{"compound": "a free-standing (001) film of 6 cation layers cut from polar orthorhombic (Pca21) ZrO2", "system": "polar axis c, with 2 HF taken up on each face per 27 Å² cell, faces named by its polarization as cut", "method": "LDA on r2SCAN+rVV10 geometries", "remark": "not checked against measurements; the film left that phase as it relaxed, and what it became depends on the search", "slab energy in excess of the bulk crystal and free HF at 0 K, divided by the total area of both surfaces [J/m2]": -1.280, "ΔE vs. bulk m-phase (P21/c) and free HF at 0 K [meV per cation]": -315.3}
{"compound": "w-aluminum nitride", "system": "O at an interstitial site, charge -2, atom: O with 3 Al at 1.79 Å, part of the defect", "method": "HSE06 ΔSCF on r2SCAN geometries", "remark": "such values missed their lab check", "O 1s BE shift referenced to the oxygen-on-nitrogen defect with charge +1 [eV]": -5.53}
{"compound": "dissociation step acacH(ad) → acac(ad) + H(ad) on the Ru(10-15) facet", "system": "Hacac: acetylacetone (enol), acac: acetylacetonate", "method": "rev-vdW-DF2", "length of the breaking O-H bond in the transition state [Å]": 1.37, "imaginary frequency of the transition state (magnitude, rigid slab) [cm⁻¹]": 1363, "net adsorbate charge at the transition state from Bader analysis [e]": -0.68, "ZPE difference between transition state and initial state [eV]": -0.21}
{"compound": "[Ni(NH3)5(H2O)]²⁺ dissolved in water", "system": "triplet state, octahedral geometry", "method": "ωB97M-V/SMD//B3LYP-D4 with 12 explicit outer waters", "Σq_IAO(outer H2O) [e]": 0.14}
{"compound": "V_O + 2 H near the a-Al2O3/a-InGaZn4O7 interface", "system": "in the amorphous Al2O3, 5.2 Å away from interface 1", "method": "r2SCAN meta-GGA", "remark": "one site in one model; one charge is only metastable; includes a wider rearrangement of the stack; the same calculation in HSE06 missed its lab check", "thermodynamic transition level ε(+2/0) relative to the valence band maximum of amorphous InGaZn4O7 [eV]": 2.44}
{"compound": "vacuum-separated Hf0.5Zr0.5O2 (111) slab containing 3 cation layers and constructed from the monoclinic structure (space group P21/c)", "system": "Hf and Zr ordered on alternating planes, unpassivated", "method": "LDA on r2SCAN+rVV10 geometries", "remark": "not checked against measurements", "E_surf (mean of both faces) [J/m2]": 1.56, "E − E(bulk monoclinic P21/c) [meV per cation]": 796.0, "abs. face-to-face vacuum-level offset [eV]": 0.00}
{"compound": "the reaction NH3* + O* → NH2* + OH* on Ir(111) precovered with 7.8 O per nm²", "system": "1.03 nm² cell", "method": "harmonic transition-state theory on rev-vdW-DF2", "remark": "this method missed its lab check on clean surfaces' barriers", "log10 k_fwd (s⁻¹ per site, unit coverages) at 200 °C": 5.7, "log10 k_fwd (s⁻¹ per site, unit coverages) at 300 °C": 7.1, "log10 k_fwd (s⁻¹ per site, unit coverages) at 400 °C": 8.1, "log10 of the site-normalized backward rate constant in s⁻¹ at unit coverages, 300 °C": 13.1}
{"compound": "the reaction Al(Me-amd)I* → AlI* + Me-amd* on Al/Ni-terminated NiAl(110)", "system": "Me-amd: N,N'-dimethylacetamidinate", "method": "rev-vdW-DF2", "remark": "this method missed its lab check; only an estimate, as no saddle converged; the top lies below the separated reactants or products", "activation barrier relative to the adsorbed reactant [eV]": 0.52}
{"compound": "amorphous InGaZnO_x (In/Ga/Zn molar ratio 5/1/6)", "system": "In atom (bonded to 7 O at 2.10 to 2.59 Å), pristine, quenched model 2", "method": "HSE06 on r2SCAN geometries", "remark": "such values missed their lab check, which had only other elements; a learned potential made the glass", "¹¹⁵In C_Q [MHz]": -194}
{"compound": "the gas-phase dissociative electron attachment e⁻ + GeBrI2 → GeI2⁻ + Br", "method": "ωB97M-V//ωB97X-D3(BJ)", "remark": "not checked against measurements", "thermochemical threshold at 0 K [eV]": -0.33}
{"compound": "amorphous SiO2 surface with OH at an areal density of 4.1 nm⁻²", "system": "C atom (in a molecule with no bond to the surface; bonded to 3 H and C) of intact adsorbed acetic acid, 0.69 nm⁻² coverage", "method": "r2SCAN on r2SCAN+rVV10 geometries", "remark": "one small patch, and a learned potential made the glass; the surface is metastable, as it has a lower form", "Bader effective charge of carbon in the ground state [e]": 0.06, "Q_Bader of C (final state, incl. core-hole charge) [e]": -1.12, "screening electrons gained by the adsorbate with the core hole (Bader count, which overstates charge transfer)": 0.06}
{"compound": "OH/NH-covered β-Si3N4(0001), with 6.0 OH nm⁻² and 6.0 NH nm⁻²", "system": "H2 adsorbed on a full inhibitor layer of (dimethylamino)trimethylsilane (bound by SiMe3(NMe2) + H* → SiC3H9* + C2H7N; 2.0 per nm²), 1.50 nm² surface unit cell, gas-phase pressure of 10 Pa", "method": "transition-state theory on ωB97M-V//r2SCAN+rVV10", "remark": "r2SCAN+rVV10 missed its lab check on layers' densities and losses; the slab has a lower form", "base-10 logarithm of the equilibrium fractional coverage of the intact adsorbate at 250 °C, without reactions": -6.9}